Computed values

Q: What does optB88-vdW on rev-vdW-DF2 geometries give for an ordered monolayer of the alcohol C10H5F17O (R-OH → RO* + ½ H2, R = 1H,1H,2H,2H-perfluorodecyl) on bare Cu(100) (2.25 molecules per nm², 1 per cell) (remark: not checked against measurements)?
A: The reaction energy per molecule (from the uncoated surface and the gas, negative if favourable) is -1.56 eV.

Task: estimate the rev-vdW-DF2 result for an ordered monolayer of the phosphonic acid C11H26NO3P (R-PO(OH)2 → RPO3H* + H*, R = 11-aminoundecyl, H* on a surface anion) on bare anatase TiO₂(101) slab (molecules packed at 3.45 per nm², 2 to a cell) (remark: not checked against measurements).
Answer: reaction energy per molecule (from the uncoated surface and the gas, negative if favourable) -3.04 eV and reaction energy per area (from the uncoated surface and the gas, negative if favourable) -10.5 eV/nm²

Task: estimate the rev-vdW-DF2 result for an ordered monolayer of the amine C18H39N (R-NH2 → RNH2*, R = octadecyl) on bare Ir(111) (4.49 molecules per nm², 2 per cell) (remark: not checked against measurements; a thicker slab probably binds a little more strongly).
Answer: reaction energy per molecule (from the uncoated surface and the gas, negative if favourable) -2.54 eV and reaction energy per area (from the uncoated surface and the gas, negative if favourable) -11.4 eV/nm²

Task: estimate the rev-vdW-DF2 result for an ordered monolayer of the phosphonic acid C4H11O3P (R-PO(OH)2 → RPO3H* + ½ H2, R = butyl) on (111) face of bare rhodium (molecules packed at 4.02 per nm², 1 to a cell) (remark: not checked against measurements).
Answer: reaction energy per molecule (from the uncoated surface and the gas, negative if favourable) -1.75 eV, reaction energy per area (from the uncoated surface and the gas, negative if favourable) -7.0 eV/nm² and work function of the uncoated surface 5.46 eV

Q: What does BEEF-vdW on rev-vdW-DF2 geometries give for an ordered monolayer of the carboxylic acid C19H38O2 (R-COOH → RCOO* + ½ H2, R = octadecyl) on (0001) face of bare rhenium (molecules packed at 4.36 per nm², 2 to a cell) (remark: not checked against measurements)?
A: The reaction energy per molecule (from the uncoated surface and the gas, negative if favourable) is -2.34 eV and the work function of the uncoated surface is 5.24 eV.

Task: estimate the optB88-vdW on rev-vdW-DF2 geometries result for an ordered monolayer of the carboxylic acid C12H24O2 (R-COOH → RCOO* + ½ H2, R = undecyl) on (111) face of bare nickel (molecules packed at 3.85 per nm², 1 to a cell) (remark: not checked against measurements).
Answer: reaction energy per molecule (from the uncoated surface and the gas, negative if favourable) -2.18 eV

Task: estimate the optB88-vdW on rev-vdW-DF2 geometries result for an ordered monolayer of the sulfonic acid C6H6O3S (R-SO3H → RSO3* + ½ H2, R = phenyl) on (0001) face of bare cobalt (molecules packed at 4.76 per nm², 2 to a cell) (remark: not checked against measurements).
Answer: reaction energy per molecule (from the uncoated surface and the gas, negative if favourable) -1.88 eV

Q: What does optB88-vdW on rev-vdW-DF2 geometries give for an ordered monolayer of the alkyne C6H10 (C-H* + R-C≡CH → C-CH=CHR*, R = butyl) on diamond(111), with one H on each top C atom (3.65 molecules per nm², 1 per cell) (remark: not checked against measurements)?
A: The reaction energy per molecule (from the uncoated surface and the gas, negative if favourable) is -1.58 eV.

Q: What does optB88-vdW on rev-vdW-DF2 geometries give for an ordered monolayer of the phosphonic acid C11H25O4P (R-PO(OH)2 → RPO3H* + ½ H2, R = 11-hydroxyundecyl) on (111) face of bare platinum (molecules packed at 3.75 per nm², 1 to a cell) (remark: not checked against measurements)?
A: The reaction energy per molecule (from the uncoated surface and the gas, negative if favourable) is -2.26 eV.

Task: estimate the BEEF-vdW on rev-vdW-DF2 geometries result for an ordered monolayer of the amine C18H39N (R-NH2 → RNH2*, R = octadecyl) on rutile SnO₂, clean (110) surface (molecules packed at 4.66 per nm², 2 to a cell) (remark: not checked against measurements; sensitive to the slab's thickness; not every molecule is bonded to the surface).
Answer: reaction energy per molecule (from the uncoated surface and the gas, negative if favourable) -1.94 eV

Q: What does BEEF-vdW on rev-vdW-DF2 geometries give for an ordered monolayer of the silanetriol C7H10O3Si (O-H* + R-Si(OH)3 → O-Si(OH)2R* + H2O, R = benzyl) on 4H-SiC(0001) with one OH on every top-layer Si atom (molecules packed at 3.49 per nm², 2 to a cell) (remark: not checked against measurements; on the hexagonally stacked one of this polytype's two terraces; the silanes aren't cross-linked)?
A: The reaction energy per molecule (from the uncoated surface and the gas, negative if favourable) is -0.30 eV.

Task: estimate the rev-vdW-DF2 result for an ordered monolayer of the phosphonic acid C12H24F3O3P (R-PO(OH)2 → RPO3H* + ½ H2, R = 12,12,12-trifluorododecyl) on (111) face of bare aluminum (molecules packed at 3.63 per nm², 1 to a cell) (remark: not checked against measurements; a thicker slab binds a little more weakly).
Answer: reaction energy per molecule (from the uncoated surface and the gas, negative if favourable) -3.48 eV and reaction energy per area (from the uncoated surface and the gas, negative if favourable) -12.6 eV/nm²

Task: estimate the r²SCAN+rVV10 on rev-vdW-DF2 geometries result for an ordered monolayer of the thiol C11H24OS (R-SH → RS* + H*, R = 11-hydroxyundecyl, H* on a surface anion) on unmodified GaN (10-10) surface (molecules packed at 2.43 per nm², 2 to a cell) (remark: not checked against measurements).
Answer: reaction energy per molecule (from the uncoated surface and the gas, negative if favourable) -3.78 eV

Q: What does rev-vdW-DF2 give for an ordered monolayer of the alcohol C12H26O (R-OH → RO* + H*, R = dodecyl, H* on a surface anion) on pristine α-Al₂O₃(1-102) (molecules packed at 4.11 per nm², 1 to a cell) (remark: not checked against measurements)?
A: The reaction energy per molecule (from the uncoated surface and the gas, negative if favourable) is -2.78 eV and the reaction energy per area (from the uncoated surface and the gas, negative if favourable) is -11.4 eV/nm².

Q: What does BEEF-vdW on rev-vdW-DF2 geometries give for an ordered monolayer of the phosphonic acid C18H39O3P (R-PO(OH)2 → RPO3* + H2, R = octadecyl) on unmodified NiAl (110) surface (molecules packed at 3.46 per nm², 2 to a cell) (remark: not checked against measurements; the molecules pull a cation off the surface, and may etch it)?
A: The reaction energy per molecule (from the uncoated surface and the gas, negative if favourable) is -3.60 eV.

Q: What does BEEF-vdW on rev-vdW-DF2 geometries give for an ordered monolayer of the phosphonic acid C4H11O3P (R-PO(OH)2 → RPO3* + H2, R = butyl) on (111) face of bare gold (molecules packed at 3.92 per nm², 2 to a cell) (remark: not checked against measurements; without the herringbone reconstruction)?
A: The reaction energy per molecule (from the uncoated surface and the gas, negative if favourable) is 1.48 eV and the work function of the uncoated surface is 5.39 eV.

Q: What does rev-vdW-DF2 give for an ordered monolayer of the alkyne C20H38 (R-C≡CH → RCC* + ½ H2, R = octadecyl) on (111) face of bare silver (molecules packed at 4.63 per nm², 1 to a cell) (remark: not checked against measurements)?
A: The reaction energy per molecule (from the uncoated surface and the gas, negative if favourable) is -1.54 eV, the reaction energy per area (from the uncoated surface and the gas, negative if favourable) is -7.1 eV/nm² and the work function of the uncoated surface is 4.77 eV.

Task: estimate the rev-vdW-DF2 result for an ordered monolayer of the thiol C8H18S (R-SH → RS* + ½ H2, R = octyl) on (110) face of bare niobium (molecules packed at 3.72 per nm², 2 to a cell) (remark: not checked against measurements).
Answer: reaction energy per molecule (from the uncoated surface and the gas, negative if favourable) -3.34 eV, reaction energy per area (from the uncoated surface and the gas, negative if favourable) -12.4 eV/nm² and work function of the uncoated surface 4.70 eV

Q: What does optB88-vdW on rev-vdW-DF2 geometries give for an ordered monolayer of the thiol C6HF5S (R-SH → RS* + ½ H2, R = pentafluorophenyl) on (0001) face of bare ruthenium (molecules packed at 2.65 per nm², 1 to a cell) (remark: not checked against measurements; a ring has leant over, and binds through its carbons)?
A: The reaction energy per molecule (from the uncoated surface and the gas, negative if favourable) is -2.71 eV.

Q: What does rev-vdW-DF2 give for an ordered monolayer of the alcohol C12H26O (R-OH → RO* + ½ H2, R = dodecyl) on unmodified TiN (100) surface (molecules packed at 4.48 per nm², 2 to a cell) (remark: not checked against measurements)?
A: The reaction energy per molecule (from the uncoated surface and the gas, negative if favourable) is -2.23 eV, the reaction energy per area (from the uncoated surface and the gas, negative if favourable) is -10.0 eV/nm² and the work function of the uncoated surface is 3.19 eV.

Q: What does optB88-vdW on rev-vdW-DF2 geometries give for an ordered monolayer of the carboxylic acid C7H5F9O2 (R-COOH → RCOO* + H*, R = 1H,1H,2H,2H-perfluorohexyl, H* on a surface anion) on clean (-111) surface of monoclinic HfO₂ (molecules packed at 2.29 per nm², 1 to a cell) (remark: not checked against measurements)?
A: The reaction energy per molecule (from the uncoated surface and the gas, negative if favourable) is -3.29 eV.

Task: estimate the r²SCAN+rVV10 on rev-vdW-DF2 geometries result for an ordered monolayer of the alcohol C10H5F17O (R-OH → RO* + H*, R = 1H,1H,2H,2H-perfluorodecyl, H* on a surface anion) on bare tetragonal SrTiO3(001), TiO2-ended (1.65 molecules per nm², 1 per cell) (remark: not checked against measurements).
Answer: reaction energy per molecule (from the uncoated surface and the gas, negative if favourable) -2.81 eV

Task: estimate the rev-vdW-DF2 result for an ordered monolayer of the sulfonic acid C10H5F17O3S (R-SO3H → RSO3* + H*, R = 1H,1H,2H,2H-perfluorodecyl, H* on a surface anion) on clean hexagonal La₂O₃(0001) slab (molecules packed at 3.74 per nm², 2 to a cell) (remark: not checked against measurements; includes a rearrangement of the surface).
Answer: reaction energy per molecule (from the uncoated surface and the gas, negative if favourable) -3.23 eV and reaction energy per area (from the uncoated surface and the gas, negative if favourable) -12.1 eV/nm²

Task: estimate the rev-vdW-DF2 result for an ordered monolayer of the amine C4H11N (R-NH2 → RNH2*, R = butyl) on bare (0001) surface of θ-TaN ending in an Ta layer (molecules packed at 3.84 per nm², 2 to a cell) (remark: not checked against measurements; the uncoated surface has a lower, rebuilt form).
Answer: reaction energy per molecule (from the uncoated surface and the gas, negative if favourable) -1.40 eV and reaction energy per area (from the uncoated surface and the gas, negative if favourable) -5.4 eV/nm²